Simulation summary

Q: What does GGA-PBEsol give for monoclinic In7N2P3As2 (No. 8) (under biaxial strain of -0.5% in the (010) plane)?
A: The volume is 23 Å³/atom.

Task: estimate the PBE+U result for orthorhombic cesium manganese hafnium fluoride CsMnHfF7 (No. 63).
Answer: formation energy -3.7 eV/atom

Q: What does GGA-PBE give for hexagonal lutetium cobalt boride Lu5Co19B6 (No. 191)?
A: The largest spin moment on one atom is 1.620 μB.

Q: What does GGA-PBE give for rhombohedral In5Sb4Bi (No. 160)?
A: The density is 5.662 g/cm³, the mean distance to the nearest neighbour is 2.882 Å, the lattice constant a is 4.726 Å, the lattice constant c is 57.77 Å and the mean distance from the In site to its 4 nearest neighbours is 2.893 Å.

Q: What does DFT-LDA give for Ag2ZnGeS4 (I-4) (-1.5% biaxial strain in the (001) plane)?
A: The lattice constant a is 5.477 Å, the lattice constant c is 10.65 Å, the density is 5.007 g/cm³, the mean distance to the nearest neighbour is 2.293 Å, the shortest distance from Ag to its first shell of neighbours is 2.443 Å and the longest distance from Ag to its first shell of neighbours is 2.458 Å.
In experiments on unstrained Ag2ZnGeS4 (tetragonal), the density is 4.6799 g/cm³ (calculated from X-ray cell).

Q: What does GGA-PBE give for monoclinic sodium lithium manganese oxide NaLiMn2O4 (No. 3)?
A: The net magnetic moment is 0.0 μB/atom.

Task: estimate the GGA-PBEsol result for trigonal W-Ti-Rh-Al compound WTiRh3Al7 (No. 149).
Answer: calculated band gap 0.0 eV

Task: estimate the GGA-PBEsol result for monoclinic zirconium cobalt nickel silicide Zr2CoNiSi4 (No. 6) (under biaxial strain of +1.5% in the (001) plane).
Answer: lattice constant a 5.265 Å, lattice constant b 3.747 Å, lattice constant c 6.037 Å, density 5.753 g/cm³, mean distance to the nearest neighbour 2.397 Å and shortest distance from Ni to its first shell of neighbours 2.294 Å

Q: What does PET-OMat-S (machine-learned potential) give for orthorhombic tantalum niobium oxide TaNbO4 (No. 65)?
A: The volume is 12 Å³/atom.

Task: estimate the PET-MAD-S 1.6 (machine-learned potential) result for hexagonal Li-Mg-Cd compound Li2MgCd (No. 194).
Answer: formation energy -0.1 eV/atom

Q: What does r2SCAN+D3(BJ) give for monoclinic Mo3WSeTe7 (No. 6) (under biaxial strain of +0.8% in the (001) plane)?
A: The density of states within about 0.4 eV of the Fermi level is 0.292 states/eV per atom and the mean in-plane stress, positive in tension is 1.116 GPa.

Q: What does vdW-DF-cx give for hcp elemental silver?
A: The density of states within about 0.2 eV of the Fermi level is 0.283 states/eV per atom and the mean Fermi velocity is 13.37 10⁵ m/s.